When Ti on Si's site in 4H-SiC (space group P63mc) (4H polytype, charge -1, spin 1/2, on the quasi-cubic site of Si, about C1 symmetry, nucleus: Si with 4 C at 1.84 to 1.90 Å, 3.18 Å from the atom with the most spin, the higher in isotropic coupling's size of 2 such) is calculated with r2SCAN on HSE06 geometries (remark: not fully relaxed; sensitive to the k-mesh), the net spin within the atom's Voronoi cell is 0.019 electrons.
When N-substituted Si$_3$Ge (P-4m2, 6.25% of Ge atoms replaced, dopant density 7.5×10²⁰ cm⁻³) (ordered alloy, periodic array of neutral dopants, at the undoped r2SCAN lattice, site symmetry m, no spin-orbit coupling) is calculated with r2SCAN (remark: not checked against measurements; another form is close in energy, and other methods may prefer it; other states lie between the host-like edges), the computed bandgap from the top of the filled bands to the bottom of the empty bands in the doped cell, on the sampled k-mesh is 0.363 eV.
When vacancy–substitutional complex V_S–W_Mo in a freestanding 2H-MoS$_2$ sheet is calculated with rev-vdW-DF2 (remark: not checked against measurements), the formation energy when neutral (from bcc W, bcc Mo and α-S) is 3.01 eV.
When the ledge along [1$\bar{1}$0] on the (110)-oriented surface of MoSi$_2$ (C11b structure, unreconstructed, one layer high, from the vicinal (1 1 -1) surface with terraces 7.8 Å wide, lowest-energy edge termination in PBEsol at midway chemical potentials, whose least coordinated atom is Si with 5 neighbours, with 1 more Si atom per period than the crystal and its terraces would have, for the Si atom with 7 neighbours within 3.13 Å) is calculated with PBEsol, the outward displacement from the bulk position normal to the vicinal surface is -0.06 Å and the average relative bond-length change Δd/d$_{bulk}$ is -1.5 %.
When a H interstitial defect in Pt (space group #225) (lowest-energy site, H coordinated by 4 Pt) is calculated with r2SCAN (remark: run without spin, though r2SCAN would give the crystal moments), the lowest of the three local vibrational mode energies of H (host atoms fixed) is 122 meV, the second-lowest of the three local vibrational mode energies of H (host atoms fixed) is 122 meV and the energy of the highest of the three local vibrational modes of H in a frozen host lattice is 122 meV.
When WSi$_2$ (space group #139) (C11b-type, under equal biaxial tensile strains in (110), zero stress normal to the plane) is calculated with PBEsol (remark: past the first instability in r2SCAN), the mean in-plane Cauchy stress at a biaxial strain of 10% is 33.2 GPa, the mean in-plane Cauchy stress at a biaxial strain of 12% is 35.2 GPa, the mean in-plane Cauchy stress at a biaxial strain of 14% is 36.2 GPa, the mean in-plane Cauchy stress at a biaxial strain of 15% is 36.4 GPa, the mean in-plane Cauchy stress at a biaxial strain of 16% is 36.3 GPa and the mean in-plane Cauchy stress at a biaxial strain of 17% is 35.6 GPa.
When near-interface N vacancy in Si$_3$N$_4$/Si(001) (2.3 Å into a-Si$_3$N$_4$ from interface 2, 3 Si neighbors, E$_F$ = E$_{VBM}$(Si), N$_2$ molecule reference) is calculated with HISS (remark: one site in one model; includes a wider rearrangement of the stack; probably a metastable form; not checked against measurements), the defect formation energy E$_f$ for q = -1 is 5.15 eV.
We ran r2SCAN+rVV10 on octafluorocyclobutane adsorbed on bare NiAl(110) (intact molecule, surface coverage 1.08 nm^-2) (remark: this method missed its lab check) and found that its adsorption energy, negative when adsorption is favourable is -0.32 eV.
We ran HSE06 on ScPtSi (space group #62) (r2SCAN-relaxed structure, b < a < c) and found that its ρλ along the a axis at constant λ is 27.1 ×10⁻¹⁶ Ω m², its product of bulk resistivity and electron mean free path for current along b, with constant mean free path is 10.2 ×10⁻¹⁶ Ω m², its c-axis ρ₀λ figure of merit in the constant-mean-free-path approximation is 36.0 ×10⁻¹⁶ Ω m² and its ρλ (constant λ, from direction-averaged σ) is 18.4 ×10⁻¹⁶ Ω m².
We ran r2SCAN+rVV10 on ZrO$_2$ in the tetragonal P42/nmc structure with Lu replacing 18.8% of the cations, charge-balanced by vacancies on 4.69% of the O sites (relaxed lattice parameters and positions (zero stress), one Zr$_{26}$Lu$_6$O$_{61}$ SQS, no configurational averaging) (remark: nearer to cubic than to tetragonal) and found that its effective coordination number (ECN) of Lu is 7.5, its mean Lu bond length is 2.288 Å, its effective coordination number (ECN) of Zr is 6.8, its mean Zr bond length is 2.154 Å, its effective coordination number (ECN) of O is 3.6 and its mean O bond length is 2.175 Å.
When interstitial O atom in a symmetric Pt(111)/amorphous SiO$_2$/Pt(111) structure (N = 9.9×10¹³ cm⁻², 1.0 Å from the electrode's outermost plane at interface 2) is calculated with LAK (remark: one site in one model; run without spin; only its sign was checked against measurements), the electron barrier shift (positive for an increase in effective work function) is 0.12 eV.
We ran ωB97X-D3(BJ) on gaseous Mo(CO)5(PH3)⁻ (doublet, anion of: pentacarbonyl(phosphine)molybdenum) (remark: the ion is at best metastable) and found that its maximum C–Mo–P valence angle is 180 degrees.
We ran r2SCAN-D4//ωB97X-D3(BJ) on the gas-phase dissociative ionization e⁻ + SiH(OEt)2 → Si(OEt)2 + H⁺ + 2 e⁻ (remark: not checked against measurements) and found that its thermochemical threshold E$_{th}$(0 K) is 15.53 eV.
When the gas-phase ligand exchange ZrCl4 + Si2H6 → ZrHCl3 + SiH3SiH2Cl is calculated with ωB97X-D3(BJ), the length of the newly formed Zr–H bond in the first product is 1.82 Å, the BO_Mayer(Zr–H) of the new bond in product 1 is 0.98, the q_Zr (Hirshfeld, product 1) is 0.64 e, the distance between the newly bonded Si and Cl atoms in the second product is 2.06 Å, the Mayer bond order between the newly bonded Si and Cl atoms in the second product is 1.11 and the Hirshfeld partial charge on Si at the reaction center of the second product is 0.25 e.
When C on Si's site next to Sn on Si's site in α-quartz SiO2 (space group P3221) (charge 0, C1 symmetry, local vibrational mode: the 5th highest of 5, mostly of atoms other than the defect's C, in a phonon gap) is calculated with r2SCAN (remark: its lab check passed, but had no case like this; the structure may be metastable in r2SCAN; may lie within the host's longitudinal optical band), the ¹²C→¹³C isotope shift of the harmonic frequency for the defect's C atom is -2.3 cm^-1.
When the Σ11 (110) twist grain boundary in bcc Ta is calculated with RPBE (remark: the same calculation in r2SCAN missed its lab check), the GB energy is 0.655 J m⁻².
We ran rev-vdW-DF2//r2SCAN+rVV10 on AsH$_3$ on bare beta-Ga$_2$O$_3$(010) (coverage 0.73 per nm², reacted: split into AsH2 (on Ga) and H (on O), 1 As-H bond opened) (remark: not checked against measurements; the surface is metastable, as it has a lower form; other products may be lower) and found that its ΔE$_{ads}$, reactive, from the gas phase (exothermic < 0) is -2.03 eV.
When a substitutional Cu impurity at the Zn site in zincite (ZnO) (charge +1, spin 1, about C1 symmetry, nucleus: O with 1 Cu at 1.91 Å and 3 Zn at 1.99 to 2.02 Å, 1.91 Å from the atom with the most spin) is calculated with r2SCAN on HSE06 geometries (remark: the sign means little, as η is near 1), the ¹⁷O C$_Q$ is -1.13 MHz.
When clean, flat face-centered cubic Rh(111) surface (1×1 lateral periodicity) is calculated with r2SCAN + Boltzmann transport (remark: this method missed its lab check), the complement of the specularity parameter, 1 - p (0 for specular scattering) is 0.642, the Δρ·d per surface, thick-film limit is 3.33 μΩ cm nm, the unrelaxed 1 − p, with p the Fuchs specularity parameter (0 for specular reflection) is 0.642 and the Δρ·d per surface, thick-film limit, p = 0 is 5.19 μΩ cm nm.
When Mo in place of one Si atom 1.5 Å below the Si-terminated IrSi(011) surface (axes b < a < c) is calculated with BEEF-vdW on rescaled rev-vdW-DF2 geometries (remark: the same calculation in rev-vdW-DF2 missed its lab check on pure metals; a whole plane shifted sideways, so it may depend on the slab's size; reference state: a whole plane shifted sideways, so it may depend on the slab's size), the energy of the impurity at this site relative to the same kind of site 4.5 Å deep (negative means more stable here) is -0.09 eV.
When a surface Co atom (bonded to 7 Si, and to Mo of the adsorbate; 0.5 Å below the adsorbate-free surface's top heavy atom) beside intact adsorbed MoO2Cl2 on clean Si-Co-Si trilayer-terminated CoSi$_2$(111) (areal coverage of 0.91 per square nanometer) is calculated with RPBE ΔSCF on r2SCAN+rVV10 geometries (remark: its lab check passed, but had no case like this; partly dissociated, with a bond stretched by over 18%), the XPS chemical shift of Co 2p3/2 from the substrate component is -0.12 eV.
We ran LC-ωPBE-D3(BJ)/SMD//B3LYP-D4 on the oxidation of the Si-H bond in the SiGe cluster model SiH$_2$(GeH$_3$)-H by aqueous peracetic acid (extra explicit H2O: 3, etchant: 1 mol/L, reaction type: multistep oxidation) (remark: this method missed its lab check; the change with temperature is unreliable) and found that its log10 k (Eyring, per bond, k in s⁻¹, 80 °C, 1 M etchant) is -11.7.
When the gas-phase oxidative addition Ir(C2H4)(acac) + NH3 → IrH(C2H4)(acac)(NH2) (acac: acetylacetonate) is calculated with transition-state theory with Eckart tunneling on r2SCAN-D4//ωB97X-D3(BJ) (remark: the same calculation in ωB97M-V missed its lab check on rates; overstated, as the saddle lies below the reactants; may be far slower at low pressure; the pair may be trapped as a complex), the log₁₀[k$_∞$(100 °C)/(cm³ molec⁻¹ s⁻¹)] is -9.3, the log₁₀[k$_∞$(200 °C)/(cm³ molec⁻¹ s⁻¹)] is -9.2, the log₁₀[k$_∞$(300 °C)/(cm³ molec⁻¹ s⁻¹)] is -9.2 and the log₁₀[k$_∞$(400 °C)/(cm³ molec⁻¹ s⁻¹)] is -9.2.
When aqueous-phase Si–Si bond scission by water (aided by NH$_3$) in the SiH$_2$(SiH$_3$)-SiH$_3$ cluster model of Si (extra explicit waters: 3, etchant: 1 M, mechanism: associative) is calculated with LC-ωPBE-D3(BJ)/SMD//B3LYP-D4 (remark: this method missed its lab check; the change with temperature is unreliable), the log10 k (Eyring, per bond, k in s⁻¹, 80 °C, 1 M etchant) is -2.4.
We ran HSE06-D3//r2SCAN+rVV10 on HCl adsorbed on hydroxylated α-Al2O3(0001), with 5.1 terminal OH and 5.1 bridging OH per nm² (coverage 0.73 per nm², intact) (remark: not checked against measurements; at best metastable, as a reacted form is lower in r2SCAN+rVV10) and found that its adsorption energy, negative when adsorption is favourable is -0.23 eV.
We ran r2SCAN-D4//ωB97X-D3(BJ) on the gas-phase dissociative electron attachment e⁻ + CH3CF=CH2 → CH3CFCH⁻ (as loosely held pieces) + H (parent molecule: 2-fluoropropene) (remark: not checked against measurements) and found that its thermochemical threshold E$_{th}$(0 K) is 2.94 eV.
We ran rev-vdW-DF2//r2SCAN+rVV10 on the ligand transfer F* + BCl3 → Cl* + BFCl2, which hands Cl to a top Ca atom (originally bonded to 7 F) on CaF$_2$(111) (1.52 nm² slab cell) (remark: r2SCAN+rVV10 missed its lab check on barriers; a lower path may exist; the saddle may be that of another motion) and found that its barrier height measured from the adsorbed state is 0.30 eV, its energy of the transition state relative to the isolated reactants is -0.76 eV, its barrier for the reverse step, starting from the adsorbed products is 0.14 eV and its overall barrier including desorption (largest rise from any state to a later one) is 0.40 eV.
When the gas-phase dissociative ionization e⁻ + ZnEt2(AsH3) → ZnEt2 + AsH3⁺ + 2 e⁻ is calculated with B2GP-PLYP-D3(BJ)//ωB97X-D3(BJ) (remark: not checked against measurements), the thermochemical threshold E$_{th}$(0 K) is 9.78 eV.
We ran one-shot HSE06 on r2SCAN+rVV10 orbitals and geometries on a freestanding (011)-oriented Hf$_{0.5}$Zr$_{0.5}$O$_2$ thin film 4 cation layers thick, cut from the ferroelectric orthorhombic Pca2_1 phase (adsorbate-free, polar along c, Hf and Zr ordered in alternate layers) (remark: this method missed its lab check; it may have no barrier to the lower form; only metastable; the k-mesh can miss a band edge) and found that its bulk-based ionization potential (IP) of the positive polar face is 7.02 eV and its ionisation energy from the bulk band edge (polarisation's negative face) is 7.52 eV.
When gaseous MoCl(OMe) (name: chloro(methoxo)molybdenum) is calculated with ωB97M-V//ωB97X-D3(BJ), the ground state multiplicity M is 5.
When a F–N defect pair (F$_{\mathrm{O}}$–N$_{\mathrm{O}}$) in bixbyite In$_2$O$_3$ (space group #206) (in the q = 0 charge state) is calculated with r2SCAN, the q$_{Bader}$(In) for one atom 1.7 Å from the defect center is 1.86 e, the q$_{Bader}$(In) for one atom 1.8 Å from the defect center is 1.84 e, the 2-atom average of the O net atomic charge (Bader) at 2.8 Å from the defect center is -1.29 e, the q$_{Bader}$(O) for one atom 3.0 Å from the defect center is -1.29 e, the 2-atom average of the In net atomic charge (Bader) at 3.1 Å from the defect center is 1.87 e and the 3-atom average of the O net atomic charge (Bader) at 3.2 Å from the defect center is -1.28 e.
We ran rev-vdW-DF2 on the reaction cyclo[C(CH2CH3)CH2CH2CHCH]* → EtCpH* + H* on Al-terminated RuAl(100) (EtCpH: 1-ethylcyclopentadiene) (remark: not checked against measurements) and found that its ΔE$_r$ (each adsorbed species calculated separately) is 0.18 eV.